{"formula": "ditantalum nitride (Ta2N)", "sg": "P-3m1, #164", "case": "suspended (10-10)-oriented film, 1.24 nm in thickness,, 14 atomic layers, symmetric Ta termination, as-cut d_12 = 0.89 Å to the subsurface Ta layer, T = 300 K, I ∥ [0001]", "xc": "r2SCAN meta-GGA", "remark": "not checked against measurements; magnetic here, unlike the bulk, perhaps spuriously; functionals differ widely on its moments", "ballistic Landauer conductance per unit width at μ − E_F = -0.2 eV [G₀/nm]": 8.96, "ballistic Landauer conductance per unit width at μ − E_F = -0.1 eV [G₀/nm]": 9.44, "ballistic Landauer conductance per unit width at μ − E_F = +0.1 eV [G₀/nm]": 10.6, "ballistic Landauer conductance per unit width at μ − E_F = +0.2 eV [G₀/nm]": 11.0}
{"formula": "(101) surface of α-cristobalite SiO2 with 4.9 Q³ silanols/nm²", "case": "band of the rock of CH3 bonded to Si (the highest in wavenumber of 3 such; 3 modes per cell) at the reacting site before the step O-SiMe3* + MgCp2 → O-Mg(C5H5)* + Si(C5H5)Me3 (earlier: SiMe3(NMe2) binds at O-H and loses NMe2 as HNMe2), cell area 1.6 nm²", "xc": "DFT (PBEsol)", "remark": "not checked against measurements; rough, from few k-points", "total in-plane IR intensity per cell (both components added) [km/mol]": 370}
{"formula": "amorphous Ga-Zn mixed oxide with a molar Ga-to-Zn ratio of 1:5", "case": "O atom (neighbours Ga at 1.79 Å (which has 4 O), Zn at 1.92 Å (3 O), Zn at 1.93 Å (4 O); 2.71 Å from the defect) at an O vacancy (charge 0; the missing O was bonded to 1 Ga and 2 Zn; nearest metals Ga at 1.6 Å, Zn at 1.6 Å, Zn at 1.7 Å, Zn at 3.2 Å and Ga at 3.3 Å), 1 eV broadening, energies calibrated against the measured ZnO peak", "xc": "r2SCAN with a full core hole", "remark": "such values missed their lab check; a learned potential made the glass", "O K-edge XANES onset energy at σ = 0.25 Mb [eV]": 531.94, "O K-edge XAS centroid (528–548 eV) [eV]": 538.60, "position of the only O K-edge absorption peak [eV]": 536.5}
{"formula": "W-doped Σ9 (114)[1-10] symmetric tilt grain boundary of fcc Ir", "case": "most stable site, solute coverage of 1 atom per 1.25 nm²", "xc": "r2SCAN meta-GGA", "solute-to-nearest-Ir distance for the W solute [Å]": 2.66, "atoms-in-molecules (AIM) charge of the W solute atom [e]": 1.37, "Voronoi cell volume of the W solute [Å3]": 15.0}
{"formula": "BP", "sg": "F-43m", "case": "cleavage on the (111) plane, cut between atomic planes 1.96 Å apart, with B outermost on one side and P on the other", "xc": "PBEsol on rescaled r2SCAN geometries", "remark": "not checked against measurements", "σ_max of the rigid traction–separation curve (estimated at the r²SCAN peak position) [GPa]": 39.5}
{"formula": "gaseous Sn(OEt)4", "case": "name: tetraethoxotin", "xc": "ωB97X-D3(BJ)", "center-to-ligand Sn-O separation [Å]": 1.942, "smallest O–Sn–O bond angle [degrees]": 106, "maximum O–Sn–O valence angle [degrees]": 117}
{"formula": "amorphous In-Ga-Zn oxide (In:Ga:Zn = 4:1:1)", "case": "In atom (bonded to 4 O and 1 H; to 5 O without the defect; 2.12 Å from the defect) at an O vacancy holding two H (charge +2; as one H on metal and a hydroxyl; the missing O was bonded to 3 In; nearest metals In at 2.1 Å, In at 2.1 Å, In at 2.2 Å, In at 3.0 Å and In at 3.5 Å)", "xc": "r2SCAN meta-GGA", "remark": "not checked against measurements; a learned potential made the glass; the structure isn't a minimum in HSE06; without the cell's charged background, about 0.2 eV higher per unit of positive charge; with the core hole its sign may differ", "In 1s XPS binding energy shift (initial-state approximation) referenced to the mean of all In sites in the defect-free film [eV]": 0.48, "initial-state In 1s core-level shift (CLS) from the same atom's binding energy in the pristine structure [eV]": 0.62}
{"formula": "alpha-alumina", "sg": "R-3c, #167", "case": "Ru in an interstitial position (Ru_i), charge +1, spin 1/2, about Ci symmetry, nucleus: O with 4 Al at 1.89 to 2.13 Å and 1 Ru at 2.08 Å, 2.08 Å from the atom with the most spin, mean of 4 alike", "xc": "PBEsol on HSE06 geometries", "isotropic hyperfine parameter a for ¹⁷O [MHz]": -4.64, "¹⁷O anisotropic hfi parameter (A∥ − a)/2 [MHz]": -1.61, "Voronoi atomic spin population ρ [electrons]": 0.006}
{"formula": "a-SiO2/a-InGaZnO4 stack", "case": "added N atom (bonded to 1 Ga at 1.87 Å, 2 In at 2.09 to 2.11 Å and 1 Zn at 2.18 Å; 1.3 Å into the amorphous InGaZnO4 from the interface) at an O vacancy with added N (charge -1; 1.3 Å into the amorphous InGaZnO4 from the interface) in a stack", "xc": "PBEsol ΔSCF on HSE06 geometries", "remark": "atoms' shifts narrowly missed their lab check; one small model of the interface", "N 1s BE vs. amorphous InGaZnO4 VBM (calibrated to one measured line) [eV]": 394.76}
{"formula": "RuTi", "sg": "Pm-3m, #221", "case": "Na impurity, element-rich limits at μ_i = μ_i(pure element) or where a vacancy formation energy reaches zero, other compounds neglected", "xc": "optB86b-vdW on r2SCAN geometries", "remark": "the same calculation in r2SCAN missed its lab check; this route is in doubt", "equilibrium activation energy for diffusion by the Ru vacancy mechanism, relative to its most stable site (Ru-rich limit) [eV]": 8.81, "activation energy for Ru-vacancy-mediated diffusion at equilibrium under Ti-rich conditions, referenced to the most stable site [eV]": 4.98}
{"formula": "bixbyite indium oxide", "case": "Cd at the In position (Cd_In), charge +1, spin 1, on the In site with 6 O at a mean 2.19 Å, about C2 symmetry, nucleus: O with 3 In at 2.16 to 2.19 Å and 1 Cd at 2.25 Å, 2.84 Å from the atom with the most spin, mean of 2 alike", "xc": "r2SCAN on HSE06 geometries", "remark": "a lower, rearranged state exists", "¹⁷O quadrupole coupling constant [MHz]": -2.61, "Voronoi atomic spin population ρ [electrons]": 0.142}
{"formula": "amorphous InGaZnO4 generated with a cooling rate of 3 K/ps", "case": "O atom (neighbours Ga at 1.77 Å (which has 3 O), Zn at 1.96 Å (4 O), In at 2.19 Å (5 O); 3.48 Å from the defect) at an O vacancy (charge +2; the missing O was bonded to 1 Ga and 2 Zn; nearest metals Zn at 2.2 Å, Ga at 2.7 Å, Zn at 2.8 Å, Zn at 3.0 Å and Ga at 3.5 Å), 1 eV broadening, energies calibrated against the measured ZnO peak", "xc": "r2SCAN with half a core hole", "remark": "not checked against measurements; a learned potential made the glass; includes a lasting rearrangement of the glass", "peak absorption cross section at the oxygen K edge (1st peak out of 3) [Mb]": 1.08, "oxygen K-edge photoabsorption cross section at peak 2 of 3 [Mb]": 0.92, "photoabsorption cross-section σ at the 3rd of 3 O K-edge peaks [Mb]": 0.51}
{"formula": "amorphous In-Zn mixed oxide with a molar In-to-Zn ratio of 1:5", "case": "H atom (neighbours Zn at 1.65 Å (which has 3 O), In at 1.83 Å (4 O); nearest O at 2.35 and 2.53 Å) at an O vacancy holding two H (charge 0; as two H on metals; the missing O was bonded to 2 In and 2 Zn; nearest metals Zn at 2.1 Å, Zn at 2.1 Å, In at 2.2 Å, In at 2.8 Å and Zn at 3.2 Å)", "xc": "LAK on r2SCAN geometries", "remark": "such values missed their lab check, which had only other elements; a learned potential made the glass", "²H quadrupole coupling C_Q (eQV_zz/h) [MHz]": 0.072, "electric field gradient asymmetry parameter": 0.39}
{"formula": "amorphous In-Ga-Zn oxide (In:Ga:Zn = 10:1:1)", "case": "O atom (bonded to 4 In; 3.42 Å from the defect) at interstitial H (charge -1; as a hydroxyl; nearest metals In at 2.6 Å, In at 2.6 Å, In at 2.7 Å, In at 2.8 Å and In at 3.1 Å)", "xc": "HSE06 on r2SCAN geometries", "remark": "such values missed their lab check; a learned potential made the glass; it may ionize in a larger cell; metals trap two of the electrons, and in HSE06 such forms are almost never as stable as charge +1", "¹⁷O quadrupole coupling constant (C_Q) [MHz]": -2.22}
{"formula": "metal–ferroelectric–metal stack (P4mm PbZr0.5Ti0.5O3 (001) film, TiN (001) electrodes, short-circuited)", "case": "16 cation planes thick, ending in (Zr,Ti)O2 below and PbO above, ordered alloy, rock-salt TiN strained to fit the film, abrupt single-domain model, polarized away from the top interface, planes counted from the interface that the polarization points away from", "xc": "r2SCAN+rVV10", "remark": "not checked against measurements; the electrode is strained by up to 5.5%", "DOS at the Fermi level in cation layer 13 [per eV per cation]": 0.027, "DOS at the Fermi level in cation layer 14 [per eV per cation]": 0.66, "DOS at the Fermi level in cation layer 15 [per eV per cation]": 0.028, "DOS at the Fermi level in cation layer 16 [per eV per cation]": 0.30}
{"formula": "AlN(10-10) (clean surface)", "case": "surface Al atom (bonded to 3 N, and to F of the adsorbate; 0.1 Å below the adsorbate-free surface's top heavy atom) beside reacted hexafluoroacetylacetone (enol) (split into C5H2F5O2 (on Al and N) and F (on Al)), 1.08 nm⁻² coverage", "xc": "PBEsol ΔSCF on r2SCAN+rVV10 geometries", "remark": "its lab check passed, but had no case like this; its calibration, in a metal, may not carry over; other products may be lower", "Al 2p3/2 BE (vs. E_vac of the adsorbate-free surface, one-point calibration to experiment) [eV]": 78.34}
{"formula": "interstitial H near the HfO2/Ge(001) interface", "case": "3.8 Å into the amorphous HfO2 from interface 1, the upper (001) face of Ge against HfO2, bonded to 1 O at charge +1, bonded to 3 Hf at charge -1", "xc": "HSE06 hybrid DFT", "remark": "one site in one model; one charge is only metastable; includes a wider rearrangement of the stack; its rebonding leaves an atom further out short of a bond; its depth differs with its charge; this method missed its lab check; includes rebonding", "configuration-coordinate difference ΔQ between the +1 and -1 charge states [amu^½ Å]": 21.7}
{"formula": "the reaction MoBr4* + SiCl3* → MoBr3* + SiBrCl3* on Si-terminated Mo5Si3(110)", "xc": "harmonic transition-state theory on optB88-vdW//rev-vdW-DF2", "remark": "the same calculation in rev-vdW-DF2 missed its lab check on barriers; the path's real top is probably higher; only an estimate, as no saddle converged", "log10(k_f/s⁻¹) at 200 °C, per site at unit coverages": 3.6, "log10(k_f/s⁻¹) at 300 °C, per site at unit coverages": 5.2, "log10(k_f/s⁻¹) at 400 °C, per site at unit coverages": 6.3, "log10 of the site-normalized backward rate constant in s⁻¹ at unit coverages, 300 °C": 2.0}
{"formula": "the reaction Mo(CH2CHCH2)Cp(CO)2* + O* → Mo(CH2CHCH2)Cp(CO)* + CO2* on Mo(110) precovered with 4.6 O per nm²", "case": "1.75 nm² cell", "xc": "harmonic transition-state theory on RPBE//rev-vdW-DF2", "remark": "the barrier may be too high, as the path starts above the reactants' lowest state; may be too fast, as any rise to the separated fragments isn't counted", "log10(k_f/s⁻¹) at 200 °C, per site at unit coverages": -14.7, "log10(k_f/s⁻¹) at 300 °C, per site at unit coverages": -9.8, "log10(k_f/s⁻¹) at 400 °C, per site at unit coverages": -6.4}
{"formula": "gaseous Pt(OH)(dmap)", "case": "name: (1-dimethylamino-2-propoxo)(hydroxo)platinum", "xc": "B2GP-PLYP-D3(BJ)//ωB97X-D3(BJ)", "remark": "not checked against measurements; lacks the spin-orbit correction", "anion vertical electron detachment energy (VEDE) [eV]": 2.00}
{"formula": "a-In–Ga–Zn–O with cation ratio In:Ga:Zn = 1:4:1", "case": "O atom (neighbours Ga at 1.86 Å (which has 4 O), Ga at 1.90 Å (4 O), Ga at 2.03 Å (5 O); 2.52 Å from the defect) at an O vacancy (charge +2; the missing O was bonded to 1 In and 2 Ga; nearest metals Ga at 2.6 Å, In at 2.6 Å, Ga at 2.8 Å, Ga at 3.0 Å and Ga at 3.2 Å), 1 eV broadening, energies calibrated against the measured ZnO peak", "xc": "r2SCAN with a full core hole", "remark": "not checked against measurements; a learned potential made the glass", "peak absorption cross section at the oxygen K edge (1st peak out of 2) [Mb]": 1.13, "oxygen K-edge photoabsorption cross section at peak 2 of 2 [Mb]": 0.83}
{"formula": "amorphous In-Ga mixed oxide with a molar In-to-Ga ratio of 3:1", "case": "O atom (bonded to 4 In; 3.84 Å from the defect) at interstitial H (charge +1; as a hydroxyl; nearest metals In at 2.6 Å, In at 2.6 Å, In at 2.6 Å, In at 2.8 Å and In at 3.2 Å)", "xc": "HSE06 on r2SCAN geometries", "remark": "such values missed their lab check; a learned potential made the glass; includes a lasting rearrangement of the glass; the sign means little, as η is near 1", "¹⁷O quadrupole coupling constant (C_Q) [MHz]": 3.52}
{"formula": "barium titanate (BaTiO3)", "sg": "P4mm, #99", "case": "tetragonal perovskite, pulled along [101] with every other stress component zero", "xc": "RPBE", "remark": "in r2SCAN the structure is unstable, or nearly so, even before it's strained; the structure may change to another form before the highest stress; past the peak, where the crystal may have given way", "tensile Cauchy stress σ at a strain of 5.6% [GPa]": 1.96}
{"formula": "WOF4(a) → WF4(a) + O(a) on Si-terminated t-WSi2(112) predosed to a coverage of 5.6 I atoms/nm²", "case": "surface cell area 1.24 nm²", "xc": "harmonic transition-state theory on rev-vdW-DF2", "remark": "this method missed its lab check on clean surfaces' barriers; the surface itself rearranges; the layer has a lower arrangement that the search missed; the layer rearranges into a higher form than its reference, and a lower one may exist; may include a further rebuilding of the surface; DFT didn't follow the whole path; may be too fast, as any rise to the separated fragments isn't counted", "lg(k_fwd/s⁻¹) at 200 °C": -14.3, "lg(k_fwd/s⁻¹) at 300 °C": -9.8, "lg(k_fwd/s⁻¹) at 400 °C": -6.5}